Task: estimate the r²SCAN result for AgLi3Ba4As4 (space group Imm2, #44).
Answer: directionally averaged hole effective mass (harmonic mean) 0.292 m_0

Task: estimate the r²SCAN result for Ag2LiCsTe2 (space group P-3m1, #164).
Answer: directionally averaged hole effective mass (harmonic mean) 0.267 m_0

Task: estimate the PBEsol result for MgSiPAs (space group I212121, #24).
Answer: directionally averaged hole effective mass (harmonic mean) 0.281 m_0, Voigt–Reuss–Hill shear modulus 29.31 GPa, VRH Young's modulus 76.93 GPa, Hill-averaged Poisson ratio 0.312 and v_L (polycrystal) 5.988 km s⁻¹

Q: What does MS1 give for Zn3S2Te (space group Imm2, #44) (remark: doubtful)?
A: The directionally averaged hole effective mass (harmonic mean) is 0.498 m_0.

Task: estimate the PBEsol result for AgRbS (space group P-6m2, #187) (remark: doubtful: the gap is so narrow that the bands may be inverted).
Answer: directionally averaged hole effective mass (harmonic mean) 0.348 m_0

Q: What does r²SCAN give for LaSrNS (space group R3m, #160)?
A: The directionally averaged hole effective mass (harmonic mean) is 1.304 m_0.

Q: What does r²SCAN give for AlGa2In3N6 (space group P3m1, #156)?
A: The directionally averaged hole effective mass (harmonic mean) is 0.375 m_0.

Task: estimate the SCAN+rVV10 result for Sn3S3Se2Te (space group R3, #146) (remark: doubtful).
Answer: directionally averaged hole effective mass (harmonic mean) 0.703 m_0

Q: What does AM05 give for CuYLa2O6 (space group P2/m, #10)?
A: The directionally averaged hole effective mass (harmonic mean) is 2.391 m_0.

Q: What does r²SCAN+D3(BJ) give for PtSrO3 (space group P6322, #182)?
A: The directionally averaged hole effective mass (harmonic mean) is 2.187 m_0 and the highest Γ-point phonon frequency of the simulation cell is 636.1 cm-1.

Q: What does TASK give for AlSiTe (space group R-3m)?
A: The directionally averaged hole effective mass (harmonic mean) is 0.375 m_0.

Q: What does LDA+U give for NbAlO4 (space group F-43m, #216) (remark: doubtful)?
A: The directionally averaged hole effective mass (harmonic mean) is 2.279 m_0.

Q: What does TASK give for RbPN2 (space group Fd-3m) (remark: doubtful)?
A: The directionally averaged hole effective mass (harmonic mean) is 0.680 m_0.

Q: What does PBEsol give for Ga2CuLiSe3S (space group P1, #1)?
A: The directionally averaged hole effective mass (harmonic mean) is 0.388 m_0, the Voigt–Reuss–Hill shear modulus is 24.70 GPa, the VRH Young's modulus is 64.62 GPa, the highest Γ-point phonon frequency of the simulation cell is 408.4 cm-1, the energy of mixing ΔE_mix (reference states: LiCuGa2Se4 and LiCuGa2S4, both in space group I-4) is 2.503 meV per atom and the Hill-averaged Poisson ratio is 0.308.

Task: estimate the GAM result for Sn2Pb2SeSTe2 (space group P2/m, #10) (remark: doubtful).
Answer: directionally averaged hole effective mass (harmonic mean) 0.095 m_0

Q: What does rVV10 give for AlAuSeS (space group Pma2, #28)?
A: The directionally averaged hole effective mass (harmonic mean) is 0.340 m_0, the Voigt–Reuss–Hill shear modulus is 15.01 GPa, the VRH Young's modulus is 37.98 GPa, the highest Γ-point phonon frequency of the simulation cell is 458.9 cm-1, the energy of mixing ΔE_mix (reference states: AuAlS2 and AuAlSe2, both in space group Pccm) is 1.826 meV per atom and the Hill-averaged Poisson ratio is 0.266.

Q: What does HISS give for ZnMgCa2Cs4As4 (space group I-42m, #121) (remark: doubtful)?
A: The directionally averaged hole effective mass (harmonic mean) is 2.124 m_0.

Q: What does r²SCAN+rVV10 give for YAg5Ba2Se5S (space group Cm, #8)?
A: The directionally averaged hole effective mass (harmonic mean) is 0.588 m_0.

Q: What does TASK give for CdInGaTe2S2 (space group P1)?
A: The directionally averaged hole effective mass (harmonic mean) is 0.395 m_0.

Task: estimate the mBEEF result for Cs2TeCl4IBr (space group I4mm, #107).
Answer: directionally averaged hole effective mass (harmonic mean) 1.619 m_0

Task: estimate the PBEsol result for AgAl5Se8 (space group F-43m, #216).
Answer: directionally averaged hole effective mass (harmonic mean) 0.685 m_0, Voigt–Reuss–Hill shear modulus 26.39 GPa, VRH Young's modulus 70.64 GPa, elastic stiffness coefficient c11 90.81 GPa, elastic stiffness coefficient c12 64.00 GPa and elastic stiffness coefficient c44 41.42 GPa

Task: estimate the MVS result for NbLuO4 (space group P21/c, #14).
Answer: directionally averaged hole effective mass (harmonic mean) 0.948 m_0

Task: estimate the rVV10 result for PtSe6Br2 (space group P-1).
Answer: directionally averaged hole effective mass (harmonic mean) 0.758 m_0, Voigt–Reuss–Hill shear modulus 10.38 GPa, VRH Young's modulus 27.07 GPa and Hill-averaged Poisson ratio 0.304

Task: estimate the PBEsol result for Sr2Ca2AsS2Cl (space group Imm2).
Answer: directionally averaged hole effective mass (harmonic mean) 0.411 m_0, Voigt–Reuss–Hill shear modulus 31.23 GPa, VRH Young's modulus 76.78 GPa, Hill-averaged Poisson ratio 0.229 and v_L (polycrystal) 5.069 km s⁻¹